## WMoSe4 [P-6m2], neutral Se vacancy, site 2i at 2/3 1/3 0.37, Se-rich
r2SCAN+rVV10 results
defect formation enthalpy ΔH$_f$: 3.04 eV

## η-carbide-type Ni$_2$Ti$_4$O, neutral vacant nickel site ($\mathrm{Va_{Ni}}$), Ni-rich growth conditions
r2SCAN meta-GGA results
defect formation enthalpy ΔH$_f$: 1.95 eV

## ZrO2 [P42/nmc], Pd on Zr's site
r2SCAN with HSE06 band edges results
FWHM at 300 K of the luminescence from electron capture by a centre of charge 0: 0.73 eV

## wurtzite ZnO [P6$_3$mc], pair made of silver substituting for zinc and a vacant zinc site ($\mathrm{Ag_{Zn}}$–$\mathrm{Va_{Zn}}$)
PBE0 results
E$_{bind}$ (($\mathrm{Ag_{Zn}}$-$\mathrm{Va_{Zn}}$)$^{+}$ from $\mathrm{Ag_{Zn}}^{0}$ + $\mathrm{Va_{Zn}}^{+}$, positive if bound): 0.49 eV
E$_{bind}$ (($\mathrm{Ag_{Zn}}$-$\mathrm{Va_{Zn}}$)$^{0}$ from $\mathrm{Ag_{Zn}}^{0}$ + $\mathrm{Va_{Zn}}^{0}$, positive if bound): 0.62 eV
E$_{bind}$ (($\mathrm{Ag_{Zn}}$-$\mathrm{Va_{Zn}}$)$^{-}$ from $\mathrm{Ag_{Zn}}^{0}$ + $\mathrm{Va_{Zn}}^{-}$, positive if bound): 0.65 eV
E$_{bind}$ (($\mathrm{Ag_{Zn}}$-$\mathrm{Va_{Zn}}$)$^{2-}$ from $\mathrm{Ag_{Zn}}^{0}$ + $\mathrm{Va_{Zn}}^{2-}$, positive if bound): 0.56 eV
E$_{bind}$ (($\mathrm{Ag_{Zn}}$-$\mathrm{Va_{Zn}}$)$^{3-}$ from $\mathrm{Ag_{Zn}}^{-}$ + $\mathrm{Va_{Zn}}^{2-}$, positive if bound): -0.67 eV

## Al3BN4 [Cm]
r2SCAN meta-GGA results
mean atomic volume: 9.3 A^3/atom

## wurtzite GaN [P63mc], Al on Ga's site next to Ge on Ga's site
r2SCAN meta-GGA results
energy of the lowest-lying structure found with net charge +1 and pair distance 4.5 Å, referenced to the closest pair: -0.02 eV

## cuprite Cu$_2$O, pair made of a vacant copper site and a vacant oxygen site ($\mathrm{Va_{Cu}}$–$\mathrm{Va_{O}}$)
HSE06 hybrid DFT results
E$_{bind}$ (($\mathrm{Va_{Cu}}$-$\mathrm{Va_{O}}$)$^{-}$ from $\mathrm{Va_{Cu}}^{-}$ + $\mathrm{Va_{O}}^{0}$, positive if bound): -0.28 eV

## CuLiCO$_3$ [P2$_1$/c], vacant oxygen site ($\mathrm{Va_{O}}$), atomic position 4e: 0.44, 0.74, 0.62
HSE06 hybrid DFT results
remark: further charges may be stable
E(+/0) - E$_{VBM}$: 0.20 eV
E$_{CBM}$ - E(+/0): 3.37 eV

## WCu$_2$O$_4$ [P-1], sulfur substituting for oxygen ($\mathrm{S_{O}}$), 2i site at (0.13, 0.66, 0.6), under the growth conditions most favorable for the defect
r2SCAN with HSE06 band edges results
formation energy with the Fermi level at midgap: 2.04 eV

## ordered PbZr$_{0.75}$Ti$_{0.25}$O$_3$ [I4mm], Ti–Zr antisite pair, charge: 0
r2SCAN meta-GGA results
remark: Another defect let the crystal relax to a form that is 3 meV per atom lower, so the crystal is unstable at 0 K, and these numbers are for the undistorted form
formation energy of a pair of neighbouring anti-site defects: -0.13 eV

## BaSe$_3$ [P-42$_1$m], interstitial hydrogen atom ($\mathrm{H_{i}}$)
r2SCAN+rVV10 with HSE06 band edges results
remark: further charges may be stable
E(+/-) - E$_{VBM}$: 1.01 eV
E$_{CBM}$ - E(+/-): 0.90 eV

## VTiO$_3$ [C2/c], disordered solid solution
r2SCAN+U results
mean atomic volume: 10.5 A^3/atom

## YWN3 [C2/c], Cr on W's site
r2SCAN with HSE06 band edges results
unpaired-spin count for q = +3: 1
unpaired-spin count for q = +2: 0.00
unpaired-spin count for q = 0: 0.00
unpaired-spin count for q = -1: 1
unpaired-spin count for q = -2: 2

## ordered Sn$_{0.25}$Ge$_{0.75}$Te [Pmn2$_1$], (1 1 0) facet, terminated by a half-occupied layer of Te over Ge, from the bulk band edges
r2SCAN+rVV10 results
ionisation energy: 4.53 eV

## In$_4$Pd$_2$Sc [P4/mmm], (0 0 1) facet, terminated by a half-occupied layer of Pd over 2 In
r2SCAN meta-GGA results
Δz of surface Pd (positive away from the slab center): -0.68 angstrom

## Y$_4$C$_7$ [P2$_1$/c], boron substituting for carbon ($\mathrm{B_{C}}$), Wyckoff position 2a at (0, 0, 0), chemical potentials most favourable to the defect
r2SCAN with HSE06 band edges results
formation energy with the Fermi level at midgap: 1.10 eV

## zincblende ZnSe, pair made of aluminum substituting for zinc and aluminum substituting for zinc ($\mathrm{Al_{Zn}}$–$\mathrm{Al_{Zn}}$)
r2SCAN meta-GGA results
E$_{bind}$ (($\mathrm{Al_{Zn}}$-$\mathrm{Al_{Zn}}$)$^{2+}$ from $\mathrm{Al_{Zn}}^{+}$ + $\mathrm{Al_{Zn}}^{+}$, positive if bound): -0.40 eV

## NiPr [Cmcm], (0 0 1) facet, terminated by NiPr over NiPr
r2SCAN meta-GGA results
electron work function: 3.08 eV

## Lu1.8Sc0.2Si2O7 [C2/m], random alloy
r2SCAN meta-GGA results
mean atomic volume: 12.4 A^3/atom

## Ta$_2$BaO$_6$ [Pbam]
r2SCAN meta-GGA results
formation energy: -3.28 eV/atom

## BaP$_{10}$ [Cmc2$_1$], selenium substituting for phosphorus ($\mathrm{Se_{P}}$), position 4a, x/a = 0, y/b = 0.19, z/c = 0.58
r2SCAN with HSE06 band edges results
unpaired-spin count for q = +1: 0.00
unpaired-spin count for q = 0: 1
unpaired-spin count for q = -1: 0.00

## Fe0.5Pb0.5Pt3 [Pm-3m], random alloy
r2SCAN meta-GGA results
formation energy: -0.19 eV/atom

## Co$_2$Fe$_2$Ge [R-3m], (10-11) facet, terminated by a half-occupied layer of Ge over Fe
r2SCAN meta-GGA results
electron work function: 4.47 eV

## Ga$_{10}$NiCe$_2$ [I4/mmm], (1 0 1) facet, terminated by Ga over Ga, Ga, Ga and Ce
r2SCAN meta-GGA results
local magnetic moment of the topmost Ce atoms: 1.07 Bohr magnetons

## VCr$_2$Te$_4$ [C2/m], (2 0 -1) facet, terminated by Te over Cr, Te and V
r2SCAN meta-GGA results
electron work function: 4.85 eV

## diamond (C), copper substitutional ($\mathrm{Cu_{C}}$)
DD-RSH-CAM results
E$_{CBM}$ - E(-/2-): 1.39 eV

## TiGa$_4$O$_8$ [C2/m], vacant gallium site ($\mathrm{Va_{Ga}}$), Wyckoff 4i, at 0.46 0 0.29 in direct coordinates
r2SCAN with HSE06 band edges results
E$_{ZPL}$ (electron capture, initial charge -2): 2.75 eV
Franck–Condon shift for electron capture at charge -2: 1.27 eV
avg. phonon energy (e⁻ capture at q = -2): 56 meV
lower limit of the Huang-Rhys parameter for electron capture at q = -2: 22.5
classical ΔE$_b$ for nonradiative electron capture at charge -2: 0.43 eV
emission peak energy for radiative electron capture in charge state -2: 1.48 eV

## C$_{12}$H$_{10}$CdN$_2$O$_8$ [P2/c], vacant nitrogen site ($\mathrm{Va_{N}}$)
HSE06 hybrid DFT results
E(+/0) - E$_{VBM}$: 1.81 eV
E$_{CBM}$ - E(+/0): 1.72 eV
E(0/-) - E$_{VBM}$: 3.11 eV
E$_{CBM}$ - E(0/-): 0.42 eV

## ScBiS$_3$ [P2$_1$/m], interstitial hydrogen atom ($\mathrm{H_{i}}$)
DD-RSH-CAM results
E(+/-) - E$_{VBM}$: 1.71 eV
E$_{CBM}$ - E(+/-): 0.31 eV

## corundum-type In$_2$O$_3$ [R-3c], chlorine substituting for oxygen ($\mathrm{Cl_{O}}$)
r2SCAN with HSE06 band edges results
E(+/0) - E$_{VBM}$: 2.72 eV
E$_{CBM}$ - E(+/0): 0.02 eV

## Cs2Te2 [Pbam], I on Te's site
r2SCAN+rVV10 with HSE06 band edges results
unpaired-spin count for q = +1: 0.00
unpaired-spin count for q = 0: 1
unpaired-spin count for q = -1: 0.00

## CuAu-I ordered In$_{0.5}$Ga$_{0.5}$As [P-4m2], pair made of sulfur substituting for arsenic and sulfur substituting for arsenic ($\mathrm{S_{As}}$–$\mathrm{S_{As}}$), alloy with ordered site occupancy
r2SCAN meta-GGA results
E$_{bind}$ (($\mathrm{S_{As}}$-$\mathrm{S_{As}}$)$^{2+}$ from $\mathrm{S_{As}}^{+}$ + $\mathrm{S_{As}}^{+}$, positive if bound): -0.24 eV